alpha-SrSi2 (001) surface, 6.6 Å thick; DFT (PBE); γ_surf: 0.81 J m-2